First-principles data

Within GGA-PBEsol, La₂MgCa in P4/mmm is found to have a B0 of 27 GPa.
Within r²SCAN, the (110) surface of Al₂Ca₃Ge₄ in C2/m (7.7 Å slab) is found to have a ⟨dNN⟩ of 2.672 Å, a film thickness measured between the outermost atomic centers of 6.599 Å and a min. internuclear distance of 2.463 Å.
Within BLYP, the (112̄0) surface of Rh₂Ru in P3̄m1 (4.0 Å slab) (remark: doubtful: it includes the strain energy of another functional's geometry) is found to have a specific surface energy of 1.9 J m⁻².
Within HSEsol, the (110) surface of Al₅NiCo₄ in P4/mmm (6.0 Å slab) is found to have a vacuum work function of 4.9 eV.
A bismuth-on-titanium substitution (Bi(Ti)) in Cu₃Ti₃O in Fd3̄m (1 out of 12) was studied in HSE, where its substitutional energy equals 1.5 eV.
Au₂Co₈TiSc in P4̄m2 was studied in PBEsol+DMFT, where its maximum long-time d-shell magnetic moment in the paramagnetic phase equals 0.780 μ_B, its largest equal-time local magnetic moment of any d shell equals 1.631 μ_B and its m*/m_band equals 2.279.
Mg2LaPt2 in I4/mmm was studied in LDA (remark: doubtful: it includes the strain energy of another functional's geometry), where its formation energy per atom equals -0.9 eV atom⁻¹.
ordered Hf₃Zr₀.₅Ti₀.₅N in Fm3̄m was studied in r²SCAN, where its density of states within about 0.4 eV of the Fermi energy equals 0.859 states/eV per atom, its isotropic shear modulus μ (Hill approximation) equals 85.25 GPa, its polycrystalline Young's modulus (Hill) equals 215.3 GPa, its ΔH_mix relative to Hf₃ZrN (Pm3̄m) and Hf₃TiN (Pm3̄m) equals 9.107 meV atom⁻¹, its isotropic Poisson ratio (VRH) equals 0.263 and its polycrystalline longitudinal sound velocity equals 4.808 km/s.
Within GGA-PBEsol, AlZnVTi₃C₂ in Cm is found to have a formation energy per atom of -0.6 eV atom⁻¹.
Within MS-PBEl, the (110) surface of InFrO₂ in I4̄2d (6.7 Å slab) (remark: doubtful: it includes the strain energy of another functional's geometry) is found to have a specific surface energy of 0.5 J m⁻².
Within r2SCAN+rVV10, CoI₃ in C2/m is found to have a lattice constant a of 6.643 Å, a unit-cell parameter b of 11.51 Å, a c lattice constant of 6.792 Å, a density ρ of 5.900 g/cm3, a ⟨dNN⟩ of 2.590 Å and a lattice angle β of the conventional cell of 107.6 degrees.
RuBa₂NaO₆ in Fm3̄m was studied in r2SCAN+rVV10, where its density of states within about 0.2 eV of the Fermi energy equals 0.455 states/eV per atom, its electron spin polarization in an energy window around EF equals 94.00 % and its max. atomic spin moment ms equals 0.608 μ_B.
A nanosheet of SiSe in Cmc2₁ (2-layer slab) was studied in vdW-DF-cx, where its directional harmonic mean hole mass ⟨1/mh*⟩⁻¹ equals 2.519 m0.
Al₃CuPd₂La₃ in P6̄2m was studied in r²SCAN, where its calculated Eg equals 0.0 eV.
Ba3SrSi8 in P-3m1 was studied in GGA-PBEsol, where its formation energy per atom equals -0.4 eV atom⁻¹.
La₈As₂PNS₃ in C2/m was studied in PET-OMat-S (machine-learned potential), where its isotropic shear modulus μ (Hill approximation) equals 38.19 GPa, its polycrystalline Young's modulus (Hill) equals 95.90 GPa, its maximum phonon frequency at Γ (simulation cell) equals 272.3 cm-1, its ΔH_mix relative to La₈P₃NS₃ (R3̄m) and La₈As₃NS₃ (R3̄m) equals 1.702 meV atom⁻¹, its isotropic Poisson ratio (VRH) equals 0.256 and its polycrystalline longitudinal sound velocity equals 4.572 km/s.
Within r2SCAN0, P substituting for N in CaBe2N2 in I4/mcm (1 in 16) is found to have a calculated widest gap in the density of states around EF of 4.126 eV and a calculated gap between the highest occupied and lowest unoccupied levels of 4.126 eV.
Within MACE-MPA-0+D3(BJ) (machine-learned potential), a nanosheet of Ga₅InTe₄S₂ in Cm (2-layer slab) is found to have an energy of cleavage of 0.3 J m⁻².
Within LDA, a neutral bromine vacancy defect (Vac(Br)) in PdTl₂Br₄ in P4/mmm (28-site supercell, all Δμ = 0 relative to the elemental phases) (remark: doubtful: it includes the strain energy of another functional's geometry) is found to have a ΔEf of 2.7 eV.
Within r²SCAN, Ge₃Si₄C₃ in Cm is found to have a density ρ of 4.258 g/cm3, a ⟨dNN⟩ of 2.014 Å, a lattice constant a of 18.37 Å, a unit-cell parameter b of 3.350 Å, a c lattice constant of 4.805 Å and a lattice angle β of the conventional cell of 105.0 degrees.
A neutral Pd vacancy (site 1 of 4) in Ca3Pd8Au in Cm (36-atom cell, from the pure elements) was studied in GGA-PBEsol, where its ΔEf equals 1.4 eV.
Within r²SCAN, the (110) surface of Pd₃Co in P4/mmm (5.7 Å slab) is found to have a specific surface energy of 1.8 J m⁻².
ZnCu₃Mg₂ in P6₃/mmc was studied in HISS, where its density of states within about 0.4 eV of the Fermi energy equals 0.283 states/eV per atom.
Au₂RuY₃ in P4/mmm was studied in GGA-PBEsol, where its lowest zone-center optical phonon frequency (negative if imaginary) equals 49.76 cm-1.